{"compound": "Pb7Ni8FeI8O48", "space_group": "P1, triclinic", "method": "r²SCAN", "formation energy per atom [eV per atom]": -0.78}
{"compound": "W3O8", "space_group": "Pbam, orthorhombic", "experiment": "W3O8 (phase not stated): formation enthalpy = -2270 kJ/mol", "method": "r²SCAN+U+rVV10", "formation energy per atom [eV per atom]": -2.14}
{"compound": "La3Pt8Ga3", "space_group": "Pnnm, orthorhombic", "method": "r²SCAN+rVV10", "formation energy per atom [eV per atom]": -1.01}
{"compound": "RbCu3S2", "space_group": "C2/m", "method": "HSEsol", "formation energy per atom [eV per atom]": -0.62}
{"compound": "HgGaSbTe", "space_group": "R3m, rhombohedral", "method": "r²SCAN", "formation energy per atom [eV per atom]": -0.21}
{"compound": "Ag2ZnSiO4", "space_group": "I-4", "method": "HSE06", "formation energy per atom [eV per atom]": -1.51}
{"compound": "Rb24La7TiSb16O48", "space_group": "C2/m, monoclinic", "method": "r²SCAN", "formation energy per atom [eV per atom]": -2.11}
{"compound": "Ca2FeRuSi2", "space_group": "P-4m2", "method": "r²SCAN+rVV10", "formation energy per atom [eV per atom]": -0.49}
{"compound": "SrPb2Cl6", "space_group": "Pnma, orthorhombic", "method": "r²SCAN", "formation energy per atom [eV per atom]": -1.88}
{"compound": "Y5Al2Te2", "space_group": "Cmce, orthorhombic", "method": "r²SCAN+rVV10", "formation energy per atom [eV per atom]": -0.97}
{"compound": "K2Bi8Se13", "space_group": "C2/m", "method": "r²SCAN", "formation energy per atom [eV per atom]": -0.61}
{"compound": "HfMoN2", "space_group": "P63/mmc, hexagonal", "method": "r²SCAN", "formation energy per atom [eV per atom]": -0.96}
{"compound": "TlCuHfS3", "space_group": "Cmcm", "method": "HSE06", "formation energy per atom [eV per atom]": -1.13}
{"compound": "LaZnGa3", "space_group": "I4mm, tetragonal", "method": "r²SCAN", "formation energy per atom [eV per atom]": -0.59}
{"compound": "NbTe2", "space_group": "P63/mmc, hexagonal", "method": "r²SCAN+rVV10", "formation energy per atom [eV per atom]": -0.54}
{"compound": "Ta2CrRe", "space_group": "Fm-3m, cubic", "method": "r²SCAN", "formation energy per atom [eV per atom]": -0.24}
{"compound": "Ca2InN", "space_group": "Cmcm, orthorhombic", "method": "r²SCAN", "formation energy per atom [eV per atom]": -0.84}
{"compound": "TiTaSi", "space_group": "Fddd, orthorhombic", "method": "revTPSS", "formation energy per atom [eV per atom]": -0.72}
{"compound": "Ca2Ga2Se5", "space_group": "P-3m1", "method": "r²SCAN+rVV10", "formation energy per atom [eV per atom]": -1.35}
{"compound": "Cs3In2I7", "space_group": "C2/m, monoclinic", "method": "r²SCAN+rVV10", "formation energy per atom [eV per atom]": -1.15}
{"compound": "In4As3P", "space_group": "I-42m", "method": "r²SCAN+rVV10", "formation energy per atom [eV per atom]": -0.36}
{"compound": "Ca7Bi3N2", "space_group": "Cmmm, orthorhombic", "method": "r²SCAN", "formation energy per atom [eV per atom]": -1.10}
{"compound": "ZnIn2SnSb4", "space_group": "I-42m, tetragonal", "method": "HSE06", "formation energy per atom [eV per atom]": -0.17}
{"compound": "Cd4TeSeS2", "space_group": "I-4, tetragonal", "method": "r²SCAN+rVV10", "formation energy per atom [eV per atom]": -0.69}
{"compound": "CaPt3", "space_group": "Pm-3m, cubic", "method": "r²SCAN", "formation energy per atom [eV per atom]": -0.63}
{"compound": "Mg2SiO4", "space_group": "Pbam, orthorhombic", "experiment": "Mg2SiO4 (forsterite, Pnma): formation enthalpy = -2176.9 kJ/mol (298 K)", "method": "HSE06", "formation energy per atom [eV per atom]": -2.76}
{"compound": "NaSr2Si3O8(OH)", "space_group": "P-1, triclinic", "method": "r²SCAN", "formation energy per atom [eV per atom]": -2.89}
{"compound": "CuAlSnSe4", "space_group": "I-4, tetragonal", "method": "HSE06", "formation energy per atom [eV per atom]": -0.63}
{"compound": "FeGaGe", "space_group": "I4mm, tetragonal", "method": "r²SCAN", "formation energy per atom [eV per atom]": 0.13}
{"compound": "MgTeO4", "space_group": "Cmcm, orthorhombic", "method": "r²SCAN", "formation energy per atom [eV per atom]": -1.60}
{"compound": "RbSc3Se4", "space_group": "P63/mmc, hexagonal", "method": "r²SCAN+rVV10", "formation energy per atom [eV per atom]": -1.85}
{"compound": "Ta3WRu", "space_group": "Cmcm, orthorhombic", "method": "r²SCAN", "formation energy per atom [eV per atom]": -0.30}